First-principles data

Zr2AlC (zirconium aluminum carbide) in R-3m, rhombohedral | GGA-PBEsol | electronic density of states near the Fermi level (within about 0.2 eV) 0.365 states/eV per atom | average vF 4.417 10⁵ m/s
PtAg5 in P-62m, (10-10) surface, 17.0 Å film | HSE12s | electronic density of states near the Fermi level (within about 0.2 eV) 0.233 states/eV per atom
Mg7InSn2 in I4/mmm, (100) surface, 9.6 Å film | r2SCAN+D3(BJ) | electronic density of states near the Fermi level (within about 0.2 eV) 0.250 states/eV per atom
Nb2MnSi2 in P4/mbm, (100) surface, 12.6 Å film | HISS (remark: not the ground state) | electronic density of states near the Fermi level (within about 0.2 eV) 0.297 states/eV per atom | spin polarisation of the electronic states near the Fermi level 34.53 % | highest spin moment of any atom 4.311 Bohr magnetons
intermetallic Mg4Y3Cu2, (001)-oriented slab, ca. 8 Å thick, in the ordered crystal's own setting, outermost Y sites occupied by La | r²SCAN (remark: doubtful) | electronic density of states near the Fermi level (within about 0.2 eV) 0.599 states/eV per atom
intermetallic La2AgCu, (110)-oriented slab, approximately 8 Å thick | HSE | electronic density of states near the Fermi level (within about 0.2 eV) 0.858 states/eV per atom
intermetallic SrRhZn(110) slab in Pnma, orthorhombic, 7.7 Å thick layer | GGA-PBEsol | electronic density of states near the Fermi level (within about 0.2 eV) 0.521 states/eV per atom
hexagonal ZrO in P-62m, (10-11) surface, 7.8 Å film | GGA-PBEsol | electronic density of states near the Fermi level (within about 0.2 eV) 0.367 states/eV per atom
TaMnTe2 (tantalum manganese telluride) in P21/c, monoclinic, 2D slab, 1 ML | LDA | electronic density of states near the Fermi level (within about 0.2 eV) 0.743 states/eV per atom | spin polarisation of the electronic states near the Fermi level 22.03 % | highest spin moment of any atom 0.600 Bohr magnetons
intermetallic Ni5CuAl4(110) slab in P4/mmm, tetragonal, 4.1 Å thick layer | HSEsol | electronic density of states near the Fermi level (within about 0.2 eV) 0.421 states/eV per atom
Mg2Pd2Ga3 in C2/m, (001) surface, 18.6 Å film | WC | electronic density of states near the Fermi level (within about 0.2 eV) 0.336 states/eV per atom
V5Ge (vanadium germanide) in Cmmm, orthorhombic, (100) face, 6.2 Å thick layer | r2SCAN+D3(BJ)-ATM+SOC | electronic density of states near the Fermi level (within about 0.2 eV) 1.157 states/eV per atom
Hf4SbAsP2 in P-6m2, (11-20) surface, 9.3 Å film | r²SCAN | electronic density of states near the Fermi level (within about 0.2 eV) 0.376 states/eV per atom
intermetallic CoCu2Al(010) slab in C2/m, monoclinic, 6.7 Å thick layer | r²SCAN | electronic density of states near the Fermi level (within about 0.2 eV) 0.451 states/eV per atom | spin polarisation of the electronic states near the Fermi level -13.13 % | highest spin moment of any atom 1.763 Bohr magnetons
intermetallic Ta5Mo4(110) slab in I4/mmm, tetragonal, 20.4 Å thick layer | HSE | electronic density of states near the Fermi level (within about 0.2 eV) 0.559 states/eV per atom
intermetallic BaLa2Pt(11-20) slab in R-3m, rhombohedral, 4.2 Å thick layer | r2SCAN+SOC | electronic density of states near the Fermi level (within about 0.2 eV) 1.521 states/eV per atom
intermetallic CrCu8(110) slab in I4/mmm, tetragonal, 10.8 Å thick layer | HSE | electronic density of states near the Fermi level (within about 0.2 eV) 0.253 states/eV per atom | spin polarisation of the electronic states near the Fermi level -11.28 %
intermetallic NbRh8(100) slab in I4/mmm, tetragonal, 8.1 Å thick layer | r²SCAN | electronic density of states near the Fermi level (within about 0.2 eV) 1.223 states/eV per atom
intermetallic Sr3PdCu(100) slab in P21/m, monoclinic, 14.1 Å thick layer | GGA-PBEsol | electronic density of states near the Fermi level (within about 0.2 eV) 0.514 states/eV per atom
intermetallic TaNb6Mo2(100) slab in C2/m, monoclinic, 19.5 Å thick layer | r2SCAN+SOC | electronic density of states near the Fermi level (within about 0.2 eV) 1.014 states/eV per atom
Ti3Ta2C4 (titanium tantalum carbide) in C2/m, monoclinic | SCAN+rVV10 | electronic density of states near the Fermi level (within about 0.2 eV) 0.299 states/eV per atom
intermetallic Ir4Ni5(110) slab in I4/mmm, tetragonal, 16.5 Å thick layer | HSE | electronic density of states near the Fermi level (within about 0.2 eV) 0.949 states/eV per atom
TiGe (titanium germanide) in Cmcm, orthorhombic, (001) face, 12.8 Å thick layer | HSE | electronic density of states near the Fermi level (within about 0.2 eV) 0.312 states/eV per atom
intermetallic NbPd2(010) slab in Immm, orthorhombic, 5.9 Å thick layer | r²SCAN | electronic density of states near the Fermi level (within about 0.2 eV) 1.219 states/eV per atom
intermetallic Cr8Co(110) slab in I4/mmm, tetragonal, 11.9 Å thick layer | GGA-PBEsol (remark: doubtful) | electronic density of states near the Fermi level (within about 0.2 eV) 1.088 states/eV per atom | spin polarisation of the electronic states near the Fermi level 5.95 % | highest spin moment of any atom 1.287 Bohr magnetons
intermetallic Nb2Sn in I4/mmm, tetragonal | r2SCAN+SOC | electronic density of states near the Fermi level (within about 0.2 eV) 0.437 states/eV per atom | average vF 4.664 10⁵ m/s
Ti2TaGe2 (titanium tantalum germanide) in P4/mbm, tetragonal, (100) face, 6.8 Å thick layer | r2SCAN+D3(BJ)-ATM | electronic density of states near the Fermi level (within about 0.2 eV) 0.851 states/eV per atom
intermetallic PdAuIn4(101) slab in P4/mmm, tetragonal, 3.7 Å thick layer | r²SCAN (remark: doubtful) | electronic density of states near the Fermi level (within about 0.2 eV) 0.493 states/eV per atom
intermetallic Pt4Ag in I4/m, tetragonal | LDA | electronic density of states near the Fermi level (within about 0.2 eV) 1.259 states/eV per atom
intermetallic MnCo4Ni4, (100)-oriented slab, ca. 11 Å thick, in the ordered crystal's own setting, outermost Ni sites occupied by Pd | vdW-DF2 | electronic density of states near the Fermi level (within about 0.2 eV) 1.275 states/eV per atom | spin polarisation of the electronic states near the Fermi level -45.73 % | highest spin moment of any atom 3.231 Bohr magnetons
intermetallic Ti2Ru3Ni2Al3(100) slab in C2/m, monoclinic, 11.9 Å thick layer | r²SCAN | electronic density of states near the Fermi level (within about 0.2 eV) 0.597 states/eV per atom
Ni2LaGeN(100) slab in Cmcm, orthorhombic, 3.7 Å thick layer | vdW-DF-C09 | electronic density of states near the Fermi level (within about 0.2 eV) 0.581 states/eV per atom